DFT results

crystal & system & theory & remark & reaction energy per molecule (from the uncoated surface and the gas, negative if favourable) [eV] \\
\hline
bare rutile SnO2(110) & ordered monolayer of the phosphonic acid C11H25O4P (R-PO(OH)2 → RPO3H* + H*, R = 11-hydroxyundecyl, H* on a surface anion), 3.11 molecules per nm², 2 per cell & BEEF-vdW on rev-vdW-DF2 geometries & not checked against measurements; sensitive to the slab's thickness; a proton has passed between the heads, so the equation gives their average form & -3.46 \\
clean rutile TiO$_2$ (110) surface & ordered monolayer of the thiol C6H6S (R-SH → RS* + H*, R = phenyl, H* on a surface anion), areal density 3.49 nm⁻², 2-molecule supercell & optB88-vdW on rev-vdW-DF2 geometries & not checked against measurements; sensitive to the slab's thickness; protons moved, so the layer isn't quite the equation's product & -1.25 \\
clean alpha-Al$_2$O$_3$ (1$\bar{1}$02) & ordered monolayer of the amine C10H6F17N (R-NH2 → RNH2*, R = 1H,1H,2H,2H-perfluorodecyl), areal density 2.05 nm⁻², 1-molecule supercell & BEEF-vdW on rev-vdW-DF2 geometries & not checked against measurements & -2.25 \\
β-Si3N4(0001) with 6.0 OH and 6.0 NH per nm² & ordered monolayer of the silanetriol C11H24O3Si (O-H* + R-Si(OH)3 → O-Si(OH)2R* + H2O, R = undec-10-enyl), 2 molecules per nm², 1 per cell & r2SCAN+rVV10 on rev-vdW-DF2 geometries & not checked against measurements; the silanes aren't cross-linked; the uncoated surface has a lower, rebuilt form & -1.45 \\